Computed values

Within r2SCAN+SOC, zirconium at the hafnium position in tetragonal HfTa2N [P4/nmm] (1 in 8) (remark: doubtful: it includes the strain energy of another functional's geometry) is found to have a substitution energy of -0.17 eV. A (100) surface slab of RhPdAs (about 8 Å thick (on the ordered crystal's own axes), with Cu for the outermost Rh) was studied in HSE06, where its computed E_gap equals 0.00 eV. Within LDA, the (100) surface of YMoO3 [Pnma] (11.8 Å film) (remark: not the ground state) is found to have a density of states within about 0.2 eV of the Fermi energy of 0.650 states/eV per atom, a DOS spin polarization near EF of 11.34 % and a largest local magnetic moment (spin contribution) of 1.444 μB. hexagonal Sc3Zn4Si2 [P-62m] was studied in PET-OMat-S (machine-learned potential), where its elastic tensor component C44 equals 79.45 GPa, its Hill-averaged Poisson ratio equals 0.234, its polycrystalline longitudinal sound velocity equals 5.783 km/s, its polycrystalline transverse sound velocity equals 3.410 km/s and its elastic Debye temperature θD equals 438.8 K.